Task: estimate the DFT-PBE result for F on the O site (F_O) (site 2 of 3) in tantala [Cmmm, no. 65] (5% F).
Answer: cell parameter a 3.903 angstrom, unit-cell edge length b 13.19 angstrom, length of lattice vector c 3.881 angstrom, mean distance between the dopant and its 3 nearest neighbours 2.236 angstrom and volumetric strain based on volume per atom 0.901 %

Q: What does r²SCAN+D3(BJ)-ATM give for MoSSe [Pnma, no. 62]?
A: The V/N is 19.6 Å^3/atom.

Task: estimate the rigid-ion Morse (force field) result for the (11-20) surface of ScAlO3 [R3c] (10.2 Å film).
Answer: surface formation energy 2.13 J m-2

Task: estimate the DFT-PBEsol result for CrMoB4 [Immm, no. 71].
Answer: net spin moment 0.24 μB/atom